Computed values

Formula	Case	Functional	Remark	Result
otherwise clean Si(001)-2×1, with one Ge atom in the nearest like top site that isn't bonded to the site	reaction GeH3* → GeH2* + H* (decomposition of an adsorbed fragment; the group's H moves to a surface Si atom that is three or more bonds from its site, and its Ge atom bonds to a surface Ge atom that is two bonds from its site) at the two atoms of one dimer (Si-GeH3 and Si-H), 2.36 nm² cell	transition-state theory on RPBE//r2SCAN+rVV10	r2SCAN+rVV10 missed its lab check on barriers; a bare dimer is flat rather than buckled in some state; a lower path may exist; a spin crossing wasn't calculated; a structure isn't fully relaxed	log10 of the rate constant of crossing the barrier in s⁻¹ (400 °C) 6.7; log10 of the rate constant of crossing the barrier in s⁻¹ (600 °C) 8.1; log10 of the rate constant of crossing the barrier in s⁻¹ (800 °C) 9.0; log10 of the rate constant of crossing the barrier in s⁻¹ (1000 °C) 9.6
Si(110) with a monolayer of H (one on each outermost Si atom)	etch step (*Si)(*SiH)2SiF + HF(g) + HF(g) → (*SiH)2SiF2 + *SiH + HF(g) (HF breaking the Si-Si back bond, with a second HF as the proton's relay), simulation cell of 1.25 nm²	transition-state theory on HSE06-D3(BJ)//r2SCAN+rVV10 with a ωB97M-V cluster correction	r2SCAN+rVV10 missed its lab check on barriers	log10 of the rate constant of crossing the barrier in s⁻¹ (from the adsorbed state, 25 °C) -19.3; log10 of the rate constant of crossing the barrier in s⁻¹ (from the adsorbed state, 250 °C) -5.6; log10 of the rate constant of crossing the barrier in s⁻¹ (from the adsorbed state, 600 °C) 1.8
silanol-terminated SiO$_{2}$(101) in the α-cristobalite structure, α$_{OH}$ = 4.9 OH/nm² (single silanols only)	reaction La-O-H* + Hf(NMe2)4 → La-O-Hf(NMe2)3* + HNMe2 (next cycle's ligand exchange; following O-H* + LaCp3 → O-La(C5H5)2* + CpH and then O-La(C5H5)2* + H2O → O-La(C5H5)(OH)* + CpH and then O-La(C5H5)(OH)* + H2O → O-La(OH)2* + CpH; the grafted La is bonded to two O and two OH of the surface), A = 1.63 nm² per surface cell	transition-state theory on r2SCAN+rVV10	this method missed its lab check on barriers; a barrierless path may exist; a lower path may exist; other bonds change too	log10 of the rate constant of crossing the barrier in s⁻¹ (from the adsorbed state, 100 °C) 2.7; log10 of the rate constant of crossing the barrier in s⁻¹ (from the adsorbed state, 200 °C) 4.8; log10 of the rate constant of crossing the barrier in s⁻¹ (from the adsorbed state, 300 °C) 6.2; log10 of the rate constant of crossing the barrier in s⁻¹ (from the adsorbed state, 400 °C) 7.1